First-principles data

Be4SeS3 (P-43m), temperature: 300 / r2SCAN+rVV10 / c-axis phonon thermal conductivity κph at T = 300 K (Boltzmann transport equation, r²SCAN meta-GGA) 73.95 W/mK
PbTeO3 (P41), temperature: 300 / r2SCAN / c-axis phonon thermal conductivity κph at T = 300 K (Boltzmann transport equation, r²SCAN meta-GGA) 0.78 W/mK
KLuMg6S8 (P-3m1), temperature: 300 / r2SCAN / c-axis phonon thermal conductivity κph at T = 300 K (Boltzmann transport equation, r²SCAN meta-GGA) 2.51 W/mK
W2TeSe3 (P3m1), temperature: 300 / r2SCAN+rVV10 / c-axis phonon thermal conductivity κph at T = 300 K (Boltzmann transport equation, r²SCAN meta-GGA) 1.75 W/mK
Al4Rh2O9 (P-3c1), temperature: 300 / r2SCAN / c-axis phonon thermal conductivity κph at T = 300 K (Boltzmann transport equation, r²SCAN meta-GGA) 17.23 W/mK
CaAs2O6 (P-31m), temperature: 300 / r2SCAN / c-axis phonon thermal conductivity κph at T = 300 K (Boltzmann transport equation, r²SCAN meta-GGA) 7.79 W/mK
Zn2SnSiP4 (I-4), temperature: 300 / r2SCAN / c-axis phonon thermal conductivity κph at T = 300 K (Boltzmann transport equation, r²SCAN meta-GGA) 25.14 W/mK
La3GaO6 (Cmc21), temperature: 300 / r2SCAN / c-axis phonon thermal conductivity κph at T = 300 K (Boltzmann transport equation, r²SCAN meta-GGA) 3.99 W/mK
MgAs2 (I4122), temperature: 300 / r2SCAN / c-axis phonon thermal conductivity κph at T = 300 K (Boltzmann transport equation, r²SCAN meta-GGA) 9.40 W/mK
CuAuGa2Te4 (I-4), temperature: 300 / r2SCAN / c-axis phonon thermal conductivity κph at T = 300 K (Boltzmann transport equation, r²SCAN meta-GGA) 1.39 W/mK
GaO (Imm2), temperature: 300 / r2SCAN / c-axis phonon thermal conductivity κph at T = 300 K (Boltzmann transport equation, r²SCAN meta-GGA) 31.74 W/mK
MgGaAlO4 (Imma), temperature: 300 / r2SCAN / c-axis phonon thermal conductivity κph at T = 300 K (Boltzmann transport equation, r²SCAN meta-GGA) 41.66 W/mK
CuAuAl2Te4 (I-4), temperature: 300 / r2SCAN / c-axis phonon thermal conductivity κph at T = 300 K (Boltzmann transport equation, r²SCAN meta-GGA) 1.00 W/mK
Cs2Cd4ZnSnSe8 (C2/c), temperature: 300 / r2SCAN+rVV10 / c-axis phonon thermal conductivity κph at T = 300 K (Boltzmann transport equation, r²SCAN meta-GGA) 0.34 W/mK
Ga2HfS4 (P3m1), temperature: 300 / r2SCAN+rVV10 / c-axis phonon thermal conductivity κph at T = 300 K (Boltzmann transport equation, r²SCAN meta-GGA) 0.97 W/mK
HgAs4 (P212121), temperature: 300 / r2SCAN / c-axis phonon thermal conductivity κph at T = 300 K (Boltzmann transport equation, r²SCAN meta-GGA) 0.64 W/mK
Cs3KPdPtC4 (Cm), temperature: 300 / r2SCAN / c-axis phonon thermal conductivity κph at T = 300 K (Boltzmann transport equation, r²SCAN meta-GGA) 6.69 W/mK
CoTaO4 (P-421m), temperature: 300 / r2SCAN / c-axis phonon thermal conductivity κph at T = 300 K (Boltzmann transport equation, r²SCAN meta-GGA) 17.05 W/mK
HgBe4Te5 (I-4m2), temperature: 300 / r2SCAN+rVV10 / c-axis phonon thermal conductivity κph at T = 300 K (Boltzmann transport equation, r²SCAN meta-GGA) 1.55 W/mK
Sr3LaBi3 (R3c), temperature: 300 / r2SCAN+rVV10 / c-axis phonon thermal conductivity κph at T = 300 K (Boltzmann transport equation, r²SCAN meta-GGA) 1.46 W/mK
GeS2 (P-4m2), temperature: 300 / r2SCAN+rVV10 / c-axis phonon thermal conductivity κph at T = 300 K (Boltzmann transport equation, r²SCAN meta-GGA) 1.64 W/mK
LaSiN2H (Pca21), temperature: 300 / r2SCAN / c-axis phonon thermal conductivity κph at T = 300 K (Boltzmann transport equation, r²SCAN meta-GGA) 19.72 W/mK
VO(PO4) (Imm2), temperature: 300 / r2SCAN / c-axis phonon thermal conductivity κph at T = 300 K (Boltzmann transport equation, r²SCAN meta-GGA) 1.58 W/mK
ZnAl2GeN4 (I-42m), temperature: 300 / r2SCAN / c-axis phonon thermal conductivity κph at T = 300 K (Boltzmann transport equation, r²SCAN meta-GGA) 73.56 W/mK
AgInMo2O8 (P2/c), temperature: 300 / r2SCAN / c-axis phonon thermal conductivity κph at T = 300 K (Boltzmann transport equation, r²SCAN meta-GGA) 3.26 W/mK
Cs4Rb2Ti2O7 (P21/c), temperature: 300 / r2SCAN / c-axis phonon thermal conductivity κph at T = 300 K (Boltzmann transport equation, r²SCAN meta-GGA) 0.55 W/mK
ZnAl4P4S (R3m), temperature: 300, grain: 20 / r2SCAN / c-axis phonon thermal conductivity κph at T = 300 K (Boltzmann transport equation, r²SCAN meta-GGA) 13.14 W/mK
Bi2Al4O9 (Pbam), temperature: 300 / r2SCAN / c-axis phonon thermal conductivity κph at T = 300 K (Boltzmann transport equation, r²SCAN meta-GGA) 10.07 W/mK
Na5SrNbP4 (Cmc21), temperature: 300 / r2SCAN / c-axis phonon thermal conductivity κph at T = 300 K (Boltzmann transport equation, r²SCAN meta-GGA) 1.55 W/mK
AlB2N3 (Imm2), temperature: 300 / r2SCAN / c-axis phonon thermal conductivity κph at T = 300 K (Boltzmann transport equation, r²SCAN meta-GGA) 133.79 W/mK
Sc2TiO5 (Cmcm), temperature: 300 / r2SCAN / c-axis phonon thermal conductivity κph at T = 300 K (Boltzmann transport equation, r²SCAN meta-GGA) 9.54 W/mK
CuAu-ordered GaAlN2, temperature: 300 / r2SCAN / c-axis phonon thermal conductivity κph at T = 300 K (Boltzmann transport equation, r²SCAN meta-GGA) 118.62 W/mK